DFT results

Task: estimate the PET-OMat-S (machine-learned potential) result for tetragonal Ga₄Pb (I4/m).
Answer: elastic modulus C44 0.41 GPa and Poisson's ratio from the Hill-averaged bulk and shear moduli 0.445

Q: What does PET-OMat-S (machine-learned potential) give for rhombohedral LiSbTe₂ (R3̄m)?
A: The elastic modulus C44 is 16.24 GPa, the Poisson's ratio from the Hill-averaged bulk and shear moduli is 0.272, the longitudinal sound velocity vl (polycrystalline) is 3.213 km/s, the vt (polycrystal) is 1.798 km/s and the elastic Debye temperature θD is 194.5 K.

Q: What does DFT-PBEsol give for rhombohedral Bi₂CrAlO₆ (R3)?
A: The elastic modulus C44 is 78.00 GPa, the highest spin moment of any atom is 2.444 Bohr magnetons, the Poisson's ratio from the Hill-averaged bulk and shear moduli is 0.276, the longitudinal sound velocity vl (polycrystalline) is 5.287 km/s, the vt (polycrystal) is 2.939 km/s and the elastic Debye temperature θD is 433.9 K.

Q: What does PET-OMat-S (machine-learned potential) give for tetragonal B₅N₄P (I4̄)?
A: The elastic modulus C44 is 331.8 GPa, the Poisson's ratio from the Hill-averaged bulk and shear moduli is 0.131, the empirical-model Hv is 42.90 GPa, the longitudinal sound velocity vl (polycrystalline) is 14.16 km/s, the vt (polycrystal) is 9.228 km/s and the elastic Debye temperature θD is 1573 K.

Q: What does PET-OMat-S (machine-learned potential) give for tetragonal LaRhGe (P4/nmm)?
A: The elastic modulus C44 is 23.22 GPa, the Poisson's ratio from the Hill-averaged bulk and shear moduli is 0.276, the longitudinal sound velocity vl (polycrystalline) is 3.812 km/s, the vt (polycrystal) is 2.121 km/s and the elastic Debye temperature θD is 250.7 K.

Q: What does PET-OMat-S (machine-learned potential) give for tetragonal Mg₂ScZn (P4mm)?
A: The elastic modulus C44 is 48.34 GPa, the Poisson's ratio from the Hill-averaged bulk and shear moduli is 0.246, the longitudinal sound velocity vl (polycrystalline) is 5.261 km/s, the vt (polycrystal) is 3.052 km/s and the elastic Debye temperature θD is 367.0 K.

Q: What does PET-MAD-S 1.6 (machine-learned potential) give for tetragonal Mg₂Y₂Au₂AgZn (P4̄m2)?
A: The elastic modulus C44 is 16.17 GPa, the Poisson's ratio from the Hill-averaged bulk and shear moduli is 0.391, the longitudinal sound velocity vl (polycrystalline) is 3.302 km/s, the vt (polycrystal) is 1.396 km/s and the elastic Debye temperature θD is 171.4 K.

Q: What does PET-OMAD-S (machine-learned potential) give for hexagonal TaMoRu₃Ag₃ (P6̄m2)?
A: The elastic modulus C44 is 80.23 GPa, the Poisson's ratio from the Hill-averaged bulk and shear moduli is 0.344, the longitudinal sound velocity vl (polycrystalline) is 5.344 km/s, the vt (polycrystal) is 2.606 km/s and the elastic Debye temperature θD is 353.7 K.

Task: estimate the MACE-MPA-0 (machine-learned potential) result for rhombohedral YZnAsO (R3̄m).
Answer: elastic modulus C44 41.81 GPa, Poisson's ratio from the Hill-averaged bulk and shear moduli 0.288, longitudinal sound velocity vl (polycrystalline) 5.078 km/s, vt (polycrystal) 2.769 km/s and elastic Debye temperature θD 351.2 K

Task: estimate the DFT-PBEsol result for In6P2As3Sb (P-4m2).
Answer: elastic modulus C44 34.46 GPa, Poisson's ratio from the Hill-averaged bulk and shear moduli 0.299, empirical-model Hv 3.950 GPa, longitudinal sound velocity vl (polycrystalline) 4.118 km/s, vt (polycrystal) 2.205 km/s and elastic Debye temperature θD 240.8 K

Q: What does PET-OMAD-S (machine-learned potential) give for hexagonal TiTaInC (P6̄m2)?
A: The elastic modulus C44 is 94.20 GPa, the Poisson's ratio from the Hill-averaged bulk and shear moduli is 0.238, the longitudinal sound velocity vl (polycrystalline) is 5.208 km/s, the vt (polycrystal) is 3.052 km/s and the elastic Debye temperature θD is 409.3 K.

Task: estimate the PET-OMAD-S (machine-learned potential) result for tetragonal CaAl₂Te₄ (I422).
Answer: elastic modulus C44 20.48 GPa and Poisson's ratio from the Hill-averaged bulk and shear moduli 0.268

Task: estimate the DFT-PBEsol result for BaSrSn (P4/nmm).
Answer: elastic modulus C44 10.89 GPa, Poisson's ratio from the Hill-averaged bulk and shear moduli 0.267, longitudinal sound velocity vl (polycrystalline) 2.999 km/s, vt (polycrystal) 1.690 km/s and elastic Debye temperature θD 162.8 K

Q: What does PET-OMAD-S (machine-learned potential) give for tetragonal PtAg₃ (P4/mmm)?
A: The elastic modulus C44 is 59.38 GPa, the Poisson's ratio from the Hill-averaged bulk and shear moduli is 0.353, the longitudinal sound velocity vl (polycrystalline) is 3.898 km/s, the vt (polycrystal) is 1.859 km/s and the elastic Debye temperature θD is 246.6 K.

Q: What does DFT-PBEsol give for L12 TiNi₃?
A: The elastic modulus C44 is 134.1 GPa, the Poisson's ratio from the Hill-averaged bulk and shear moduli is 0.283, the longitudinal sound velocity vl (polycrystalline) is 6.632 km/s, the vt (polycrystal) is 3.649 km/s and the elastic Debye temperature θD is 540.2 K.

Task: estimate the PET-MAD-S 1.6 (machine-learned potential) result for tetragonal Ag₂Zr₂Zn (I4/mmm).
Answer: elastic modulus C44 52.58 GPa and Poisson's ratio from the Hill-averaged bulk and shear moduli 0.376